First-principles data

1. InGa3P2As2 (space group Amm2), neutral P vacancy (next to 4 Ga), 32-atom cell, from the pure elements: HSE06 (remark: doubtful: it includes the strain energy of another functional's geometry) formation energy 3.87 eV
2. Rb₂OsO₄ (space group I4̄2m): sX-LDA calculated band gap 2.03 eV